Computed values

* BeS(110)/Gd2Ti2O7(110): r2SCAN+rVV10 interfacial work of separation 1.07 J m-2, d_min (film–substrate) 1.55 Å, interface dipole potential 1.44 eV